Calculated properties

* β-Ga2O3 in C2/m, N on O's site next to interstitial H, on the O site with 3 Ga neighbours at a mean 1.87 Å, net spin 1 μB at charge +1 and 0 μB at charge 0, in a metastable form at charge 0: r²SCAN (remark: one charge is never the lowest (negative U); this method missed its lab check) (+/0) donor level above the valence band 1.81 eV, (+/0) donor level below the conduction band 1.21 eV
* α-aluminum oxide, nitrogen incorporated on the oxygen sublattice neighboring a vacancy on the oxygen sublattice, N↑ − N↓ equivalent to 1 μB at q = +2 and 0 μB at q = +1, higher-lying local minimum at q = +2: DD-r2SCAN (2+/+) double donor level above the valence band 2.85 eV, (2+/+) double donor level below the conduction band 7.30 eV
* Si_Ge point defect in unsupported puckered 2D GeSe: r2SCAN+rVV10 with spin–orbit coupling (remark: an unsure charge correction; such values missed their lab check) (2+/+) double donor level above the valence band -0.63 eV, (2+/+) double donor level below the conduction band 2.20 eV, (+2/+1) transition level referenced to vacuum -5.60 eV, (0/2-) transition level above the valence band 1.70 eV, (0/2-) transition level below the conduction band -0.13 eV, (0/-2) transition level referenced to vacuum -3.27 eV
* aluminum arsenide, vacancy on the aluminum sublattice neighboring hydrogen at an interstitial site, energetically preferred configuration in each charge state: r²SCAN (remark: the spin is unsure; not checked against measurements) (0/-) acceptor level above the valence band 0.53 eV, ∂(ε(0/-1) − E_VBM)/∂P -13 meV/GPa, pressure coefficient of EC − ε(0/-1) -7 meV/GPa
* rhombohedral BaTiO3 in R3m, interstitial W: r2SCAN with HSE06 band edges (remark: a lower state may be missing; spin-orbit coupling matters here, and is left out; less sure for a partly filled d or f shell; an unsure finite-size correction; the host's gap is unsure; the guest may have taken a host atom's site) (6+/5+) transition level above the valence band 2.13 eV, (6+/5+) transition level below the conduction band 1.83 eV
* α-quartz silicon dioxide in P3221, aluminum incorporated on the silicon sublattice neighboring carbon incorporated on the silicon sublattice, total spin moment of 1 μB in the 0 charge state and 0 μB in the -1 charge state: r²SCAN (remark: this method missed its lab check) (0/-) acceptor level above the valence band 1.27 eV, (0/-) acceptor level below the conduction band 5.34 eV
* romarchite (stannous oxide), magnesium at an interstitial site: DD-RSH-CAM (remark: an unsure finite-size correction; a lower state may be missing; a less sure level; a charge may not be stable; the host's gap may be too wide; this method missed its lab check) (2+/+) double donor level above the valence band 0.28 eV, (+/0) donor level above the valence band 0.42 eV
* monoclinic hafnia in P21/c, tungsten incorporated on the hafnium sublattice neighboring a vacancy on the oxygen sublattice, on O bonded to 4 Hf at 2.20 Å on average, magnetization 2 μB per cell at charge 0 and 3 μB per cell at charge -1, not the lowest-energy form at charge -1: HISS (remark: this method missed its lab check) (0/-) acceptor level above the valence band 5.95 eV, (0/-) acceptor level below the conduction band 0.63 eV
* hexagonal boron nitride, antisite nitrogen on the boron sublattice, total spin moment of 1 μB in the +1 charge state and 0 μB in the 0 charge state: HISS (remark: this method missed its lab check) (+/0) donor level above the valence band 2.43 eV, (+/0) donor level below the conduction band 3.82 eV
* 4H-silicon carbide, chlorine incorporated on the carbon sublattice neighboring a carbon self-interstitial, hexagonal C site, spin moment 1 μB in charge state 0 and 0 μB in charge state -1: HISS (remark: it has rearranged away from the named sites; this method missed its lab check) (0/-) acceptor level above the valence band 3.35 eV, (0/-) acceptor level below the conduction band 0.33 eV
* InAl3As4 in P-43m, interstitial Zn, an ordered alloy: HSE (remark: a lower state may be missing; this method missed its lab check) (2+/0) transition level above the valence band 1.36 eV, (2+/0) transition level below the conduction band 0.79 eV
* one Co interstitial in carbon-doped oxide (SiCOH) with one in four bridges being CH2, ensemble mean over amorphous models, lowest-energy site in each: HSE06 on r2SCAN geometries (remark: not checked against measurements; the glass is a bond-switching model) (2+/+) double donor level above the valence band 1.52 eV, (+/0) donor level above the valence band 3.46 eV, (0/-) acceptor level above the valence band 4.65 eV
* an extra Co atom in amorphous Zr2Al2O7, mean over cells' lowest sites: HSE06 on r2SCAN geometries (remark: not checked against measurements; a learned potential made the glass; charge or spin leaves the guest in some cells) (+/0) donor level above the valence band 4.49 eV, (0/-) acceptor level above the valence band 4.65 eV
* zinc telluride, palladium at an interstitial site: HSE (remark: a lower state may be missing; spin-orbit coupling matters here, and is left out; less sure for a partly filled d or f shell; this method missed its lab check) (+/0) donor level above the valence band 0.14 eV, (+/0) donor level below the conduction band 2.19 eV
* Zn4SeS3 in P-43m, nitrogen at an interstitial site, atomically ordered alloy: G0W0 from r2SCAN + r2SCAN relaxation energies (remark: a lower state may be missing; the host's gap may be too narrow; not converged with the cell's size; not checked against measurements) (0/-) acceptor level above the valence band 2.40 eV
* CuAu-I ordered InGaAs2 in P-4m2, Pt on Ga's site, an ordered alloy, in its lowest form at each charge: DD-r2SCAN (remark: the spin is unsure; not checked against measurements) (+/0) donor level above the valence band 0.14 eV, ∂(ε(+1/0) − E_VBM)/∂P -6 meV/GPa, pressure coefficient of EC − ε(+1/0) 106 meV/GPa
* beta-silicon nitride in P63/m, phosphorus incorporated on the silicon sublattice neighboring oxygen at an interstitial site, N↑ − N↓ equivalent to 1 μB at q = -2 and 0 μB at q = -3, higher-lying local minimum at q = -3: HSE (remark: one charge is never the lowest (negative U)) (2-/3-) triple acceptor level above the valence band 4.48 eV, (2-/3-) triple acceptor level below the conduction band 1.28 eV
* Al7BN8 in Cm, chromium incorporated on the aluminum sublattice, ordered compound, not a random alloy, Wyckoff site 4b, 4 × N at d_avg = 1.90 Å: r2SCAN with HSE06 band edges (remark: less sure for a partly filled d or f shell; an unsure finite-size correction; the host's gap may be too narrow; this method missed its lab check) (3+/2+) triple donor level above the valence band 0.74 eV, (3+/2+) triple donor level below the conduction band 4.34 eV
* monolayer penta-PdSe2 (free-standing) containing As_Se: HSE (remark: a charge is only barely stable; such values missed their lab check) (+/0) donor level above the valence band 0.05 eV, (+/0) donor level below the conduction band 2.17 eV, (+1/0) transition level referenced to vacuum -5.93 eV
* Fe on Mo's site beside a vacancy of Te in free-standing monolayer 2H-MoTe2: dielectric-dependent range-separated hybrid r2SCAN (remark: such values missed their lab check) (+/0) donor level above the valence band 0.44 eV, (+/0) donor level below the conduction band 1.47 eV, (+1/0) transition level referenced to vacuum -4.96 eV, (0/-) acceptor level above the valence band 1.09 eV, (0/-) acceptor level below the conduction band 0.81 eV, (0/-1) transition level referenced to vacuum -4.31 eV
* magnesia, iron incorporated on the magnesium sublattice, total spin moment of 4 μB in the +2 charge state and 5 μB in the +1 charge state: HSE (2+/+) double donor level above the valence band 0.23 eV, (2+/+) double donor level below the conduction band 6.31 eV; vs expt.: MgO (Fm-3m): defect level below the conduction band 3.31 eV (for Fe, donor, Fe2+/Fe3+ on Mg site, thermal ionisation, bulk), defect level below the conduction band 3.3 eV (single crystal, for Fe, donor, Fe2+/Fe3+ on Mg site, high-temperature conductivity)
* orthorhombic yttrium trifluoride, phosphorus at an interstitial site: r2SCAN with HSE06 band edges (remark: a lower state may be missing; a charge may not be stable; an unsure finite-size correction; the carriers may be the host's own; the host's gap may be too narrow) (4-/5-) transition level above the valence band 9.99 eV, (4-/5-) transition level below the conduction band 0.26 eV
* Ga7AlAs8 in F-43m, Pt on Al's site, an ordered alloy: r2SCAN with HSE06 band edges (remark: spin-orbit coupling matters here, and is left out; less sure for a partly filled d or f shell; a charge may not be stable) (-/2-) double acceptor level above the valence band 1.30 eV, (-/2-) double acceptor level below the conduction band 0.18 eV
* c-boron arsenide, titanium incorporated on the boron sublattice, energetically preferred configuration in each charge state: DD-r2SCAN (remark: not checked against measurements) (+/0) donor level above the valence band 0.55 eV, ∂(ε(+1/0) − E_VBM)/∂P 39 meV/GPa, pressure coefficient of EC − ε(+1/0) -46 meV/GPa